Calculated properties

[PBE] fluorite-type barium dibromide: static εr = 8.6